At the DFT (r2SCAN) level, CaCu3AuAl8 in C2/m shows a mean distance from Cu to its 10 nearest neighbours of 2.624 Å and a mean distance from Au to its 10 nearest neighbours of 2.679 Å.

According to DFT (r2SCAN), Sc$_4$Cu$_3$AuGa$_4$ in Pm has a mean distance from Cu to its 10 nearest neighbours of 2.777 Å and a mean distance from Au to its 10 nearest neighbours of 2.827 Å.